DFT results

1. Rb5Cl3Br2 (Immm): GGA-PBEsol (remark: doubtful) mh* (harmonic average over directions) 1.899 m0
2. BaPbSn2O6 (P4/mmm): GGA-PBE (remark: doubtful) mh* (harmonic average over directions) 1.504 m0
3. W4S7Te (P3m1), +1.5% [11-20] uniaxial strain: GFN1-xTB (tight binding) (remark: doubtful) mh* (harmonic average over directions) 0.711 m0
4. WMoSe2Te2 (P3m1), biaxially strained by -1.5% in the (0001) plane, cell otherwise fixed: PBE+D3(BJ) mh* (harmonic average over directions) 1.153 m0, total energy per atom referenced to zero strain 6.557 meV/atom, average in-plane stress (tensile positive) -3.156 GPa
5. NaCrSe2 (C2/m), at 1 GPa: GGA-PBE (remark: not the ground state) mh* (harmonic average over directions) 0.495 m0, largest local magnetic moment (spin contribution) 2.793 μ_B [lab value: NaCrSe2 (R-3m) at ambient pressure: ordered moment 2.3 μB (for Cr, neutron diffraction)]
6. SnSiC2 (P63mc), +1.5% shear strain between [1-100] and [0001]: GGA-PBEsol mh* (harmonic average over directions) 0.483 m0, total energy per atom referenced to zero strain 0.833 meV/atom, shear stress 1.356 GPa
7. tetragonal zirconium oxide, -1.5% biaxial strain parallel to (100): mBJ (remark: doubtful) mh* (harmonic average over directions) 1.508 m0
8. Mo2SSe3 (P-3m1), +0.75% biaxial strain parallel to (0001): r²SCAN+rVV10 mh* (harmonic average over directions) 0.927 m0